Calculated properties

YSc2InN4 (#119), Se on the N site (Se_N) (next to 1 In, 3 Sc and 2 Y), 1-in-16 replacement by PBE → lattice parameter a 4.759 angstrom, length of lattice vector c 9.449 angstrom, mean distance between the dopant and its 6 nearest neighbours 2.563 angstrom, atomic volume change ΔΩ/Ω_0 4.891 %
GaAlO3 (R3c), neutral Li interstitial, 40-atom cell, from the pure elements by PET-OMat-S (machine-learned potential) → formation energy 0.48 eV
lanthanum yttrium oxide (LaYO3) (#156), (11-20) surface, thickness t = 3.8 Å by HSE06@PBE → valence band maximum below the vacuum level 5.54 eV
NbRuAl2 (I-4m2) by PBEsol → bulk modulus K 182 GPa
ordered Sn0.25Ge0.375Si0.375 (#1), Sb on the Sn site (Sb_Sn) (next to 3 Si and 1 Sn), 1-in-8 replacement by PBE → calculated energy separation between the highest filled and lowest empty states 0.000 eV
TaWN2 (#44), neutral W monovacancy (V_W), 32-site supercell by PBE → average outward movement of the atoms coordinating the defect site 0.080 angstrom, largest atomic shift in the host crystal 0.117 angstrom
MgAg2SnS4 (#82), Ga on the Sn site (Ga_Sn), 1-in-4 replacement by PBEsol → lattice parameter a 5.726 angstrom, length of lattice vector c 11.12 angstrom, mean distance between the dopant and its 4 nearest neighbours 2.282 angstrom, atomic volume change ΔΩ/Ω_0 -1.729 %
Cr2NCl (P3m1), (11-20) surface, 4.7 Å film by PBEsol (remark: doubtful) → surface energy σ 0.98 J m⁻²